Q: What does PBE+D3 give for Mg3Cd2Zn3O8 (space group P3m1) (-3% strain applied along the [1-100] axis)?
A: The conduction-band effective mass is 0.19 mₑ.

Q: What does PBE give for GaInAlN3 (space group P3m1)?
A: The conduction-band effective mass is 0.27 mₑ.

Q: What does r2SCAN+rVV10 give for GeBi3SbS7 (space group P3m1)?
A: The conduction-band effective mass is 0.24 mₑ.

Task: estimate the LDA result for Sc2InGaSe6 (space group R3) (remark: doubtful: the gap is so narrow that the bands may be inverted).
Answer: conduction-band effective mass 0.39 mₑ

Task: estimate the r2SCAN+D3(BJ) result for Ga4TeSe3 (space group P3m1).
Answer: conduction-band effective mass 0.12 mₑ

Q: What does WC give for HfTiO4 (space group P21/c) (+2.25% shear strain between [001] and [010])?
A: The conduction-band effective mass is 0.95 mₑ.

Q: What does rev-vdW-DF2 give for LiCO2 (space group P2_1/c) (remark: doubtful)?
A: The conduction-band effective mass is 2.59 mₑ.

Task: estimate the r2SCAN result for In2O3 (space group C2/m) (+2% (100) biaxial strain).
Answer: conduction-band effective mass 0.18 mₑ
Experimentally, unstrained In2O3 (cubic, Ia-3) has an electron mass of 0.3 m_e.